{"formula": "B absorbed interstitially just under the Al-terminated NiAl(100) surface", "case": "most stable subsurface site at depths of 2.15 to 4.3 Å, 1.5 B per nm²", "xc": "rev-vdW-DF2", "remark": "run without spin, though it may be magnetic", "vibrational frequency of B in the fixed host (lowest of three modes) [cm⁻¹]": 417, "vibrational frequency of B in the fixed host (middle of three modes) [cm⁻¹]": 602, "vibrational frequency of B in the fixed host (highest of three modes) [cm⁻¹]": 656}
{"formula": "atomic B on the Si-terminated MnP-type RhSi(011) surface", "case": "cell convention b < a < c, B, 1.3 nm⁻², minimum-energy site", "xc": "rev-vdW-DF2", "vibrational frequency of B in the fixed host (lowest of three modes) [cm⁻¹]": 244, "vibrational frequency of B in the fixed host (middle of three modes) [cm⁻¹]": 413, "vibrational frequency of B in the fixed host (highest of three modes) [cm⁻¹]": 543}